Crystal & Space group & System & Functional & Result \\
\hline
L12 Cu$_{3}$Pd & - & Pt$_{Cu}$, 1 in 24 & TASK & density of states within about 0.4 eV of the Fermi level 0.346 states/eV per atom \\
orthorhombic MoNb$_{2}$SiGe & Pmc2$_{1}$, #26 & - & vdW-DF2 & density of states within about 0.4 eV of the Fermi level 0.710 states/eV per atom; energy of mixing from Nb2MoSi2 and Nb2MoGe2 in the P4/mbm structure 2.272 meV/atom \\